With r2SCAN+rVV10//rev-vdW-DF2, we obtain for the reaction Si(CH3)3(N(C(CH3)(NCH3))(CH3))* → Si(CH3)2(N(C(CH3)(NCH3))(CH3))* + CH3* on Cu(111) (remark: the same calculation in rev-vdW-DF2 missed its lab check) an activation energy (E_a) relative to the adsorbed reactant state of 1.42 eV and a saddle-point energy with respect to the gaseous reactant of 0.15 eV. With rev-vdW-DF2, we obtain for the reaction Mo((CH3)3CN)2(N(CH3)2)2* → Mo((CH3)3CN)(N(CH3)2)2* + (CH3)3CN* on Mo(110) (remark: this method missed its lab check) an activation energy (E_a) relative to the adsorbed reactant state of 0.46 eV and a saddle-point energy with respect to the gaseous reactant of -4.22 eV. Calculations on the elementary step CHNC* + * → CH* + CN* on Rh(111) with optB88-vdW//rev-vdW-DF2 (remark: the same calculation in rev-vdW-DF2 missed its lab check) yield an activation energy (E_a) relative to the adsorbed reactant state of 0.57 eV. Calculations on the reaction Ta(N(CH3)2)5(NH2)* → Ta(N(CH3)2)5* + NH2* on N-terminated ε-TaN(10-11) with RPBE//rev-vdW-DF2 yield an activation energy (E_a) relative to the adsorbed reactant state of 0.66 eV. With r2SCAN+rVV10//rev-vdW-DF2, we obtain for the reaction Ru(acac)2(CO)2* → Ru(acac)(CO)2* + acac* on Ru(0001) precovered with 1.9 acac per nm² (1.59 nm² cell, acac: acetylacetonate) (remark: the same calculation in rev-vdW-DF2 missed its lab check on clean surfaces' barriers; a lower path may have been missed; DFT didn't follow the whole path) an activation energy (E_a) relative to the adsorbed reactant state of 1.09 eV. With RPBE//rev-vdW-DF2, we obtain for the reaction IrF5* → IrF4* + F* on Ir(211) an activation energy (E_a) relative to the adsorbed reactant state of 0.16 eV. With r2SCAN+rVV10//rev-vdW-DF2, we obtain for WO2F(ads) → WOF(ads) + O(ads) on the W(110) surface (remark: the same calculation in rev-vdW-DF2 missed its lab check) an activation energy (E_a) relative to the adsorbed reactant state of 0.05 eV. Calculations on loss of one H atom from adsorbed CH3C(C)CH2 to the surface, forming CH3C(C)CH* and H*, on Si-terminated TaSi2(10-12) with rev-vdW-DF2 (remark: this method missed its lab check; the surface itself rearranges) yield an activation energy (E_a) relative to the adsorbed reactant state of 0.65 eV. Calculations on loss of one H atom from adsorbed CH2CHCHC to the surface, forming CHCHCHC* and H*, on Si-terminated TiSi2 (C54) (111) with optB88-vdW//rev-vdW-DF2 (remark: the same calculation in rev-vdW-DF2 missed its lab check; the surface itself rearranges) yield an activation energy (E_a) relative to the adsorbed reactant state of 0.95 eV. Calculations on loss of one H atom from adsorbed CH2N to the surface, forming HCN* and H*, on Al-terminated RuAl(100) with rev-vdW-DF2 (remark: this method missed its lab check) yield an activation energy (E_a) relative to the adsorbed reactant state of 1.71 eV. Calculations on *CH3CH(CH3)NC(CH3)N → *CH3C(CH3)NC(CH3)N + *H on the Co/Si-terminated CoSi(100) facet with r2SCAN+rVV10//rev-vdW-DF2 (remark: the same calculation in rev-vdW-DF2 missed its lab check; the energy of spin polarization is rev-vdW-DF2's; the slab's lower magnetic state isn't used) yield an activation energy (E_a) relative to the adsorbed reactant state of 0.94 eV. With r2SCAN+rVV10//rev-vdW-DF2, we obtain for the decomposition of adsorbed BC to B and C adatoms on the Al-terminated (110) face of Al3Ta (remark: the same calculation in rev-vdW-DF2 missed its lab check) an activation energy (E_a) relative to the adsorbed reactant state of 2.31 eV. With rev-vdW-DF2, we obtain for the reaction cyclo[C(CCH3)CCHCHCH]* → cyclo[CCCHCHCH]* + CH3C* on Si-terminated CoSi2(111) (remark: this method missed its lab check) an activation energy (E_a) relative to the adsorbed reactant state of 1.31 eV. With RPBE//rev-vdW-DF2, we obtain for the decomposition of adsorbed Ti(CH3C(CH3)O) to an adsorbed Ti atom and adsorbed CH3C(CH3)O on the Al-terminated (110) surface of Al3Ti an activation energy (E_a) relative to the adsorbed reactant state of 1.55 eV. With r2SCAN+rVV10//rev-vdW-DF2, we obtain for the CH3CHCH* ⟶ CH3CCH* + H* dissociation on the mixed Ru/Si-terminated (110) facet of RuSi (CsCl type) (remark: the same calculation in rev-vdW-DF2 missed its lab check) an activation energy (E_a) relative to the adsorbed reactant state of 0.89 eV. With r2SCAN+rVV10//rev-vdW-DF2, we obtain for the elementary step Nb(CH3O)3* + * → Nb(CH3O)2* + CH3O* on Si-terminated NbSi2(10-12) (remark: the same calculation in rev-vdW-DF2 missed its lab check; the surface itself rearranges) an activation energy (E_a) relative to the adsorbed reactant state of 0.02 eV.